DFT results

compound & system & functional & remark & result \\
\hline
F at an interstitial site in amorphous Ga-Zn oxide (Ga:Zn = 1:2 at. ratio) & at a site where it rests at charge -1 as a fluoride ion, with F bonded to Ga at 1.96 Å, Zn at 2.05 Å, Zn at 2.42 Å, Fermi level at the conduction band minimum, against ½F2 & HSE06 & a learned potential made the glass; not checked against measurements; one site in one model & formation energy at charge -1 -3.22 eV \\
interstitial oxygen near the interface between amorphous HfO2 and the underlying amorphous Al2O3 & 5.1 Å into the amorphous Al2O3 from interface 2, bonded to 2 O at charge +2, bonded to 3 Al at charge -2, Fermi level at the VBM of amorphous HfO2, against O2 molecules & r²SCAN & one site in one model; the defect moves or rebonds away from this site; not checked against measurements & formation energy of the defect with charge q = 0 0.93 eV; formation energy of the defect with charge q = -1 2.03 eV \\
NH2NH adsorbed on Mo(110) precovered with 6.2 I per nm² & 1.12 nm² cell & rev-vdW-DF2 & this method missed its lab check on clean surfaces & reaction energy of formation from gaseous NH3 and gaseous H2 0.38 eV; E_ads − E_ads(clean surface), positive if weaker 0.76 eV \\
CH2C(O)CHCC on Rh(100) & - & rev-vdW-DF2 & this method missed its lab check & formation energy (gas-phase references: CH4, H2O, H2) 4.86 eV \\
O-site N in amorphous In-Ga mixed oxide ([In]:[Ga] = 1:5) & at an O site originally bonded to Ga at 1.86 Å, Ga at 1.89 Å, In at 2.08 Å, Fermi level at the conduction band minimum, against ½N2 and ½O2 & DD-PBE0 & a learned potential made the glass; not checked against measurements, and a related check on crystals missed; a single hole may be bound too weakly; one site in one model & formation energy at charge 0 4.59 eV \\
CHC(C)CC(ads) on RuAl(110) with Al/Ru termination & - & RPBE//rev-vdW-DF2 & the same calculation in rev-vdW-DF2 missed its lab check & reaction energy of formation from gaseous CH4 and gaseous H2 9.16 eV \\
As vacancy near the heterointerface of In0.5Al0.5As grown pseudomorphically on In0.5Ga0.5As(001) & 8.1 Å into the In0.5Al0.5As from interface 2, at a site bonded to 2 Al + 2 In, Fermi level at the VBM of In0.5Ga0.5As, against grey As & HSE06 & one site in one model; not checked against measurements & formation energy of the defect with charge q = +1 2.60 eV; formation energy of the defect with charge q = 0 3.43 eV; formation energy of the defect with charge q = -1 4.09 eV \\
CHCHCCHCH2CHC adsorbed on Pt(111) & - & r2SCAN+rVV10//rev-vdW-DF2 & the same calculation in rev-vdW-DF2 missed its lab check & reaction energy of formation from gaseous CH4 and gaseous H2 6.62 eV \\
cyclo-[C(CH2CH3)CH2CH2CH2CH2] on Al-terminated Ni2Al3(10-11) & - & optB88-vdW//rev-vdW-DF2 & the same calculation in rev-vdW-DF2 missed its lab check & reaction energy of formation from gaseous CH4 and gaseous H2 4.16 eV \\
interstitial H near the interface of amorphous HfO2 on monolayer WSe2 & 0.4 Å into the monolayer WSe2 from interface 2, bonded to 1 O at charge +1, bonded to 2 Hf at charge -1, Fermi level at the VBM of monolayer WSe2, against H2 molecules & r2SCAN+rVV10 & one site in one model; its depth differs with its charge; not checked against measurements & formation energy of the defect with charge q = -1 1.87 eV \\
N(CH3)2* on CsCl-structured RuSi(110), Ru/Si-terminated, precovered with 6.2 C nm⁻² & 0.97 nm² cell & r2SCAN+rVV10//rev-vdW-DF2 & the same calculation in rev-vdW-DF2 missed its lab check on clean surfaces; the surface itself rearranges; may include a further rebuilding of the surface & formation energy (gas-phase references: CH4, NH3, H2) 0.60 eV; E_ads − E_ads(clean surface), positive if weaker -1.11 eV \\
Al-terminated D0₂₃-ZrAl3(110) with adsorbed Al(CH3CH(CH2)CH3)3F & - & optB88-vdW//rev-vdW-DF2 & the same calculation in rev-vdW-DF2 missed its lab check & E_f (vs. Al(s), CH4(g), HF(g), H2(g)) 3.80 eV \\
atomic H adsorbed on Ru(10-15) precovered with 3.0 tmm per nm² & 1.35 nm² cell, tmm: trimethylenemethane & rev-vdW-DF2 & this method missed its lab check on clean surfaces; the search may have missed a lower arrangement of the layer & ΔE_form, H2(g) reference -0.48 eV; E_ads − E_ads(clean surface), positive if weaker 0.16 eV \\
a Si vacancy near the interface of SiO2 on 4H-SiC(11-20) & 2.3 Å into the 4H-SiC from interface 1, at a site bonded to 4 C, Fermi level at the VBM of 4H-SiC, against Si & HISS & one site in one model; the defect moves or rebonds away from this site; a broken-symmetry spin state; not checked against measurements & formation energy of the defect with charge q = 0 7.09 eV \\
O interstitial near the interfaces of ZrO2 on SiO2 on Si(001) & 2.4 Å into the amorphous SiO2 from interface 3, the second interface of SiO2 with ZrO2, bonded to 2 Si at charge 0, bonded to 2 Si at charge -2, Fermi level at the VBM of Si, against O2 molecules & HISS & one site in one model; the defect moves or rebonds away from this site; not converged with the cell's size; not checked against measurements & formation energy of the defect with charge q = -1 0.95 eV \\
interstitial Cl in amorphous In-Ga-Zn-O with an In:Ga:Zn atomic ratio of 1:2:1 & at a site where it rests at charge -1 as a chloride ion, with Cl bonded to Zn at 2.27 Å, Zn at 2.57 Å, Fermi level at the conduction band minimum, against ½Cl2 & HISS & a learned potential made the glass; not checked against measurements; one site in one model & formation energy at charge -1 -1.18 eV \\
an O vacancy near the interface of Al2O3 on As-terminated In0.5Ga0.5As(001) & 1.3 Å into the amorphous Al2O3 from interface 2, the lower As-terminated (001) face of In0.5Ga0.5As against Al2O3, at a site bonded to 3 Al, Fermi level at the VBM of In0.5Ga0.5As, against O2 molecules & r²SCAN & one site in one model; includes a wider rearrangement of the stack; not checked against measurements & formation energy of the defect with charge q = +1 6.19 eV \\
Ga_As point defect close to the Al2O3/GaAs(001) interface, As-terminated on the GaAs side & 6.5 Å into the GaAs from interface 2, the lower As-terminated (001) face of GaAs against Al2O3, at a site bonded to 4 Ga, Fermi level at the VBM of GaAs, against α-Ga and grey As & HISS & one site in one model; not converged with the cell's size; a hybrid's energy for a metal is a doubtful reference; not checked against measurements & formation energy of the defect with charge q = +1 2.60 eV; formation energy of the defect with charge q = 0 2.68 eV \\
Ti on Si's site near the interface of SiO2 on Si3N4 & 1.1 Å into the amorphous SiO2 from interface 2, at a site bonded to 1 N + 3 O, Fermi level at the VBM of amorphous Si3N4, against hcp Ti and Si & HISS & one site in one model; a hybrid's energy for a metal is a doubtful reference; not checked against measurements & formation energy of the defect with charge q = 0 -0.62 eV; formation energy of the defect with charge q = -1 2.30 eV \\
Rh(C2H4) adsorbate on the RhAl(110) slab with mixed Al–Rh termination and a pre-existing Al adlayer of 11.9 atoms/nm² & 1.01 nm² cell & RPBE//rev-vdW-DF2 & the same calculation in rev-vdW-DF2 missed its lab check on clean surfaces & formation energy (reference species: Rh(s), CH4(g), H2(g)) 0.45 eV; E_ads − E_ads(clean surface), positive if weaker -1.87 eV \\
interstitial O2 molecule in amorphous In-Ga-Zn oxide (In:Ga:Zn = 1:4:1) & at a site beside a void where it rests at charge 0 as a triplet O2 molecule, with O bonded to no metal, and O bonded to In at 2.50 Å, Fermi level at the conduction band minimum, against O2 gas & HSE06 (relaxed in HSE06) & a learned potential made the glass; not checked against measurements, and a related check on crystals missed; without dispersion; one site in one model & formation energy at charge 0 1.46 eV; formation energy at charge -1 0.43 eV; formation energy at charge -2 -0.43 eV \\
interstitial H near the interface of SiO2 on relaxed Si0.25Ge0.75(001) & 1.5 Å into the amorphous SiO2 from interface 2, bonded to 1 O at charge +1, bonded to 1 Si at charge -1, Fermi level at the VBM of Si0.25Ge0.75, against H2 molecules & HSE06 & one site in one model; not checked against measurements & formation energy of the defect with charge q = +1 0.99 eV \\
an O vacancy near the interface of GeO2 on Ge(001) & 0.4 Å into the amorphous GeO2 from interface 1, at a site bonded to 2 Ge, Fermi level at the VBM of Ge, against O2 molecules & HISS & one site in one model; not converged with the cell's size; not checked against measurements & formation energy of the defect with charge q = +2 3.91 eV \\
near-interface H interstitial at Al2SiO5 on GaN(0001) & 3.9 Å into the GaN from interface 1, the Ga face, (0001), of GaN against Al2SiO5, bonded to 1 N at charge +1, bonded to 3 Ga at charge -1, Fermi level at the VBM of GaN, against H2 molecules & HISS & one site in one model; not checked against measurements & formation energy of the defect with charge q = +1 -1.16 eV \\